{"compound": "N-substituted o-Hf₀.₅Zr₀.₅O₂ (Pca2₁, polar) with N on 6.25% of anion sites and compensating vacancies on 3.12% of O sites", "system": "stress-free, one quasi-random Hf16Zr16O58N4 cell, single domain, axis 1 the long one and 3 along the polarization as counted from fluorite", "method": "hybrid DFT (HSE06)", "remark": "not checked against measurements; functionals disagree widely", "piezoelectric constant e33 [C/m²]": -0.14}
{"compound": "wz-GaN with a cation-site Lu concentration of 16.7%", "system": "(0001) film at -1% biaxial strain, one quasi-random Ga40Lu8N48 cell, single domain", "method": "r2SCAN+rVV10", "remark": "not checked against measurements", "piezoelectric constant e33 [C/m²]": 1.03, "piezoelectric constant e31 [C/m²]": -0.57, "piezoelectric constant e15 [C/m²]": -0.36, "piezoelectric constant e31,f of a clamped film [C/m²]": -0.96}
{"compound": "wurtzite AlN with In on 16.7% of the cation sites", "system": "(0001) film at +3% biaxial strain, one quasi-random Al40In8N48 cell, single domain", "method": "DFT (PBEsol)", "remark": "not checked against measurements", "piezoelectric constant e33 [C/m²]": 2.00, "piezoelectric constant e31 [C/m²]": -0.46, "piezoelectric constant e15 [C/m²]": -0.19, "piezoelectric constant e31,f of a clamped film [C/m²]": -1.21}
{"compound": "wz-AlN with a cation-site In concentration of 8.33%", "system": "(0001) film at +1% biaxial strain, one quasi-random Al44In4N48 cell, single domain", "method": "r2SCAN+rVV10", "remark": "not checked against measurements", "piezoelectric constant e33 [C/m²]": 1.63, "piezoelectric constant e31 [C/m²]": -0.54, "piezoelectric constant e15 [C/m²]": -0.27, "piezoelectric constant e31,f of a clamped film [C/m²]": -1.04}
{"compound": "wz-GaN with a cation-site Sc concentration of 20.8%", "system": "stress-free, one quasi-random Ga38Sc10N48 cell, single domain", "method": "DFT (r2SCAN)", "remark": "not checked against measurements", "piezoelectric constant e33 [C/m²]": 1.24, "piezoelectric constant e31 [C/m²]": -0.47, "piezoelectric constant e15 [C/m²]": -0.27, "piezoelectric constant e31,f of a clamped film [C/m²]": -0.95}
{"compound": "wurtzite-structure GaN with an overall cation-site Sc fraction of 16.7% and the dopants filling adjacent cation layers along c in turn", "system": "stress-free, Ga40Sc8N48 cell, single domain", "method": "DFT (PBEsol)", "remark": "not checked against measurements", "piezoelectric constant e33 [C/m²]": 0.82, "piezoelectric constant e31 [C/m²]": -0.38, "piezoelectric constant e15 [C/m²]": -0.33, "piezoelectric constant e31,f of a clamped film [C/m²]": -0.65}
{"compound": "vacancy-compensated Gd-doped Pca2₁ Hf₀.₅Zr₀.₅O₂, Gd on 12.5% of cation sites and vacancies on 3.12% of O sites", "system": "(111) film at +2% biaxial strain, one quasi-random Hf14Zr14Gd4O62 cell, single domain, axis 1 the long one and 3 along the polarization as counted from fluorite", "method": "DFT (r2SCAN)", "remark": "not checked against measurements; the polar phase is strongly distorted; functionals disagree widely", "piezoelectric constant e33 [C/m²]": -0.58}
{"compound": "wurtzite AlN with B on 4.17% of the cation sites and La on 4.17% of the cation sites", "system": "stress-free, one quasi-random Al44B2La2N48 cell, single domain", "method": "DFT (r2SCAN)", "remark": "not checked against measurements", "piezoelectric constant e33 [C/m²]": 1.52, "piezoelectric constant e31 [C/m²]": -0.53, "piezoelectric constant e15 [C/m²]": -0.36, "piezoelectric constant e31,f of a clamped film [C/m²]": -0.99}
{"compound": "polar orthorhombic (Pca21) ZrO2 with Nb on 3.12% of the cation sites and N on 1.56% of the anion sites", "system": "stress-free, one quasi-random Zr31NbO63N cell, single domain, axis 1 the long one and 3 along the polarization as counted from fluorite", "method": "DFT (LDA)", "remark": "not checked against measurements", "piezoelectric constant e33 [C/m²]": -1.73, "piezoelectric constant e31 [C/m²]": -1.32, "piezoelectric constant e32 [C/m²]": -1.78, "piezoelectric constant e15 [C/m²]": -0.22, "piezoelectric constant e24 [C/m²]": 0.81}
{"compound": "wurtzite AlN with Ga on 4.17% of the cation sites and Lu on 4.17% of the cation sites", "system": "stress-free, one quasi-random Al44Ga2Lu2N48 cell, single domain", "method": "r2SCAN+rVV10", "remark": "not checked against measurements", "piezoelectric constant e33 [C/m²]": 1.54, "piezoelectric constant e31 [C/m²]": -0.61, "piezoelectric constant e15 [C/m²]": -0.32, "piezoelectric constant e31,f of a clamped film [C/m²]": -1.08}
{"compound": "wurtzite-type AlN with lithium substituted on 8.33% and phosphorus on 8.33% of the cation sites", "system": "stress-free, one quasi-random Al40Li4P4N48 cell, single domain", "method": "DFT (LDA)", "remark": "not checked against measurements", "piezoelectric constant e33 [C/m²]": 1.49, "piezoelectric constant e31 [C/m²]": -0.62, "piezoelectric constant e15 [C/m²]": -0.33, "piezoelectric constant e31,f of a clamped film [C/m²]": -1.18}
{"compound": "ZrO₂:(Lu,Ta) in the polar Pca2₁ phase, on 6.25% and 6.25% of cation sites respectively", "system": "stress-free, one quasi-random Zr28Lu2Ta2O64 cell, single domain, axis 1 the long one and 3 along the polarization as counted from fluorite", "method": "DFT (LDA)", "remark": "not checked against measurements", "piezoelectric constant e33 [C/m²]": -1.72, "piezoelectric constant e31 [C/m²]": -1.26, "piezoelectric constant e32 [C/m²]": -1.64, "piezoelectric constant e15 [C/m²]": -0.18, "piezoelectric constant e24 [C/m²]": 0.79}
{"compound": "wurtzite-type AlN with boron substituted on 12.5% and lanthanum on 12.5% of the cation sites", "system": "stress-free, one quasi-random Al36B6La6N48 cell, single domain", "method": "DFT (LDA)", "remark": "not checked against measurements", "piezoelectric constant e33 [C/m²]": 1.80, "piezoelectric constant e31 [C/m²]": 0.01, "piezoelectric constant e15 [C/m²]": -0.78, "piezoelectric constant e31,f of a clamped film [C/m²]": -0.70}
{"compound": "wurtzite-type AlN with gallium substituted on 4.17% and yttrium on 4.17% of the cation sites", "system": "stress-free, one quasi-random Al44Ga2Y2N48 cell, single domain", "method": "hybrid DFT (HSE06)", "remark": "not checked against measurements", "piezoelectric constant e33 [C/m²]": 1.57, "piezoelectric constant e31 [C/m²]": -0.62, "piezoelectric constant e15 [C/m²]": -0.35, "piezoelectric constant e31,f of a clamped film [C/m²]": -1.12}
{"compound": "polar orthorhombic ZrO₂ (space group Pca2₁)", "system": "(111) film at +1% biaxial strain, single domain, axis 1 the long one and 3 along the polarization as counted from fluorite", "method": "DFT (PBEsol)", "remark": "not checked against measurements", "piezoelectric constant e33 [C/m²]": -1.48, "piezoelectric constant e31 [C/m²]": -1.90, "piezoelectric constant e32 [C/m²]": -1.85, "piezoelectric constant e15 [C/m²]": -0.32, "piezoelectric constant e24 [C/m²]": 0.79}
{"compound": "wz-Al₀.₇₅Sc₀.₂₅N with a cation-site Gd concentration of 8.33%", "system": "stress-free, one quasi-random Al32Sc12Gd4N48 cell, single domain", "method": "DFT (LDA)", "remark": "not checked against measurements", "piezoelectric constant e33 [C/m²]": 2.57, "piezoelectric constant e31 [C/m²]": -0.77, "piezoelectric constant e15 [C/m²]": -0.34, "piezoelectric constant e31,f of a clamped film [C/m²]": -2.37}
{"compound": "O-deficient orthorhombic Pca2_1 ZrO₂ with uncompensated vacancies on 1.56% of the O sites", "system": "(111) film at -2% biaxial strain, Zr32O63 cell, single domain, axis 1 the long one and 3 along the polarization as counted from fluorite", "method": "DFT (PBEsol)", "remark": "not checked against measurements", "piezoelectric constant e33 [C/m²]": -2.29, "piezoelectric constant e31 [C/m²]": -1.14, "piezoelectric constant e32 [C/m²]": -1.93, "piezoelectric constant e15 [C/m²]": -0.14, "piezoelectric constant e24 [C/m²]": 0.80}
{"compound": "wurtzite AlN with Ca on 8.33% of the cation sites and Zr on 8.33% of the cation sites", "system": "(0001) film at -3% biaxial strain, one quasi-random Al40Ca4Zr4N48 cell, single domain", "method": "r2SCAN+rVV10", "remark": "not checked against measurements", "piezoelectric constant e33 [C/m²]": 1.06, "piezoelectric constant e31 [C/m²]": -0.77, "piezoelectric constant e15 [C/m²]": -0.62, "piezoelectric constant e31,f of a clamped film [C/m²]": -1.13}
{"compound": "polar orthorhombic (Pca21) ZrO2 with Sn on 3.12% of the cation sites", "system": "stress-free, one quasi-random Zr31SnO64 cell, single domain, axis 1 the long one and 3 along the polarization as counted from fluorite", "method": "DFT (PBEsol)", "remark": "not checked against measurements", "piezoelectric constant e33 [C/m²]": -1.70, "piezoelectric constant e31 [C/m²]": -1.85, "piezoelectric constant e32 [C/m²]": -1.88, "piezoelectric constant e15 [C/m²]": -0.30, "piezoelectric constant e24 [C/m²]": 0.73}
{"compound": "wurtzite AlN co-doped with Ti on 2.08% of cation sites and C on 2.08% of anion sites", "system": "stress-free, one quasi-random Al47TiCN47 cell, single domain", "method": "r2SCAN+rVV10", "remark": "not checked against measurements", "piezoelectric constant e33 [C/m²]": 1.54, "piezoelectric constant e31 [C/m²]": -0.59, "piezoelectric constant e15 [C/m²]": -0.29, "piezoelectric constant e31,f of a clamped film [C/m²]": -1.04}
{"compound": "polar orthorhombic HfO₂ (space group Pca2₁)", "system": "(101) film at -3% biaxial strain, single domain, axis 1 the long one and 3 along the polarization as counted from fluorite", "method": "DFT (LDA)", "remark": "not checked against measurements", "piezoelectric constant e33 [C/m²]": -1.96, "piezoelectric constant e31 [C/m²]": -1.19, "piezoelectric constant e32 [C/m²]": -1.90, "piezoelectric constant e15 [C/m²]": -0.16, "piezoelectric constant e24 [C/m²]": 0.69}
{"compound": "wz-AlN with a cation-site Lu concentration of 16.7%", "system": "(0001) film at +2% biaxial strain, one quasi-random Al40Lu8N48 cell, single domain", "method": "DFT (PBEsol)", "remark": "not checked against measurements", "piezoelectric constant e33 [C/m²]": 2.47, "piezoelectric constant e31 [C/m²]": -0.66, "piezoelectric constant e15 [C/m²]": -0.20, "piezoelectric constant e31,f of a clamped film [C/m²]": -1.95}
{"compound": "HfO₂:(Gd,Nb) in the polar Pca2₁ phase, on 12.5% and 12.5% of cation sites respectively", "system": "stress-free, one quasi-random Hf24Gd4Nb4O64 cell, single domain, axis 1 the long one and 3 along the polarization as counted from fluorite", "method": "DFT (LDA)", "remark": "not checked against measurements", "piezoelectric constant e33 [C/m²]": -1.81, "piezoelectric constant e31 [C/m²]": -1.56, "piezoelectric constant e32 [C/m²]": -1.53, "piezoelectric constant e15 [C/m²]": -0.20, "piezoelectric constant e24 [C/m²]": 0.85}
{"compound": "wz-Al₀.₆₇Sc₀.₃₃N with a cation-site Ga concentration of 8.33%", "system": "(0001) film at -1% biaxial strain, one quasi-random Al28Sc16Ga4N48 cell, single domain", "method": "r2SCAN+rVV10", "remark": "not checked against measurements", "piezoelectric constant e33 [C/m²]": 2.09, "piezoelectric constant e31 [C/m²]": -0.75, "piezoelectric constant e15 [C/m²]": -0.32, "piezoelectric constant e31,f of a clamped film [C/m²]": -1.94}